Simulation summary

Within DFT (r2SCAN), the Cr5Ga (11-20) surface (P-3m1) is found to have a vacuum work function of 4.65 eV.

the Pt3In2 (0001) surface (P6_3/mmc) was studied in DFT (r2SCAN), where its vacuum work function equals 4.78 eV.

the CaNi2Ge2 (102) surface (I4/mmm) (spin-restricted) was studied in DFT (r2SCAN), where its vacuum work function equals 3.61 eV.

Within DFT (r2SCAN), the Re2Be (101) surface (I4/mcm) is found to have a vacuum work function of 4.74 eV.